Computed values

Hf2TaSe6 (space group P-31m) was studied in r²SCAN+rVV10, where its bulk modulus B<sub>0</sub> equals 39 GPa.
La<sub>2</sub>PtSi<sub>2</sub> (space group C2/m, no. 12) was studied in r²SCAN, where its bulk modulus B<sub>0</sub> equals 79 GPa.
MgThN<sub>2</sub> (space group R-3m, no. 166) was studied in r²SCAN+rVV10, where its bulk modulus B<sub>0</sub> equals 135 GPa.
MnFeSi<sub>2</sub> (space group Fm-3m, no. 225) was studied in r²SCAN, where its bulk modulus B<sub>0</sub> equals 262 GPa.
Within r²SCAN+rVV10, Cu<sub>4</sub>Hf<sub>3</sub>S<sub>8</sub> (space group P4<sub>3</sub>32, no. 212) is found to have a bulk modulus B<sub>0</sub> of 83 GPa.
La17ZrZn17AlSi18 (space group Pmm2) was studied in r²SCAN, where its bulk modulus B<sub>0</sub> equals 83 GPa.
Within r²SCAN+rVV10, TlDy4In3Se8 (space group P-6m2) is found to have a bulk modulus B<sub>0</sub> of 44 GPa.
Within r²SCAN+rVV10, Sb<sub>2</sub>TeSe<sub>2</sub> (space group R3m, no. 160) is found to have a bulk modulus B<sub>0</sub> of 34 GPa.
Sc<sub>7</sub>IrMo<sub>8</sub>O<sub>32</sub> (space group C2/m, no. 12) was studied in r²SCAN+U, where its bulk modulus B<sub>0</sub> equals 218 GPa.
Within r²SCAN, NdGaGe<sub>2</sub>O<sub>7</sub> (space group P2<sub>1</sub>/c, no. 14) is found to have a bulk modulus B<sub>0</sub> of 146 GPa.
Within r²SCAN, Gd4NiSi3O13 (space group P63) is found to have a bulk modulus B<sub>0</sub> of 143 GPa.
Ga3Al5Sb8 (space group P-4) was studied in r²SCAN+rVV10, where its bulk modulus B<sub>0</sub> equals 57 GPa.
Sc<sub>6</sub>Ta<sub>2</sub>C<sub>7</sub> (space group P4<sub>3</sub>32, no. 212) was studied in r²SCAN, where its bulk modulus B<sub>0</sub> equals 153 GPa.
CsYMgTe<sub>3</sub> (space group Cmcm, no. 63) was studied in r²SCAN+rVV10, where its bulk modulus B<sub>0</sub> equals 21 GPa.
Within r²SCAN, SrNb<sub>3</sub>O<sub>6</sub> (space group P-6, no. 174) is found to have a bulk modulus B<sub>0</sub> of 107 GPa.
Within r²SCAN, K2Li2TiO4 (space group P21/c) is found to have a bulk modulus B<sub>0</sub> of 43 GPa.
LiCoP (space group P-62m, no. 189) was studied in r²SCAN+rVV10, where its bulk modulus B<sub>0</sub> equals 137 GPa.
La<sub>2</sub>Co<sub>6</sub>Al<sub>27</sub> (space group R-3m, no. 166) was studied in r²SCAN, where its bulk modulus B<sub>0</sub> equals 93 GPa.
Within r²SCAN, Fe8B2Sb (space group P422) is found to have a bulk modulus B<sub>0</sub> of 150 GPa.
Sr<sub>3</sub>In (space group Pnma, no. 62) was studied in r²SCAN, where its bulk modulus B<sub>0</sub> equals 18 GPa.
Within r²SCAN, SrPd<sub>4</sub>Al (space group P4/mmm, no. 123) is found to have a bulk modulus B<sub>0</sub> of 106 GPa.
Experiment gives FeBO3 (R-3c) a bulk modulus of 223.5 GPa (trigonal, 298 K, adiabatic, Hill average from measured single-crystal stiffnesses, Brillouin scattering). calcite-type ferric borate (space group R-3c, no. 167) was studied in r²SCAN+U, where its bulk modulus B<sub>0</sub> equals 196 GPa.
TaRhPt (space group Pnma) was studied in r²SCAN, where its bulk modulus B<sub>0</sub> equals 255 GPa.
Within r²SCAN, Pd<sub>2</sub>SbAs<sub>2</sub>P (space group P2<sub>1</sub>, no. 4) is found to have a bulk modulus B<sub>0</sub> of 117 GPa.
Within r²SCAN+rVV10, La3CuSnSe7 (space group P63) is found to have a bulk modulus B<sub>0</sub> of 55 GPa.
Li<sub>2</sub>Mo<sub>3</sub>S<sub>4</sub> (space group P-1, no. 2) was studied in r²SCAN, where its bulk modulus B<sub>0</sub> equals 67 GPa.
Within r²SCAN, TiCoRu2Al2 (space group P3m1) is found to have a bulk modulus B<sub>0</sub> of 200 GPa.
Cs<sub>4</sub>VMo<sub>3</sub>(SO<sub>4</sub>)<sub>8</sub> (space group P-3, no. 147) was studied in r²SCAN+U, where its bulk modulus B<sub>0</sub> equals 28 GPa.
Within r²SCAN, SrLa<sub>2</sub>Al<sub>3</sub>O<sub>9</sub> (space group P-3m1, no. 164) is found to have a bulk modulus B<sub>0</sub> of 196 GPa.
Ti<sub>12</sub>Ta<sub>8</sub>PdPt<sub>2</sub>Au<sub>9</sub>C<sub>16</sub> (space group P-3m1, no. 164) was studied in r²SCAN, where its bulk modulus B<sub>0</sub> equals 212 GPa.
Ta<sub>3</sub>C<sub>2</sub> (space group P6<sub>3</sub>/mmc, no. 194) was studied in r²SCAN, where its bulk modulus B<sub>0</sub> equals 289 GPa.
Cu<sub>6</sub>Mg<sub>3</sub>Zn<sub>4</sub>Al<sub>4</sub>Se<sub>16</sub> (space group P1, no. 1) was studied in r²SCAN, where its bulk modulus B<sub>0</sub> equals 64 GPa.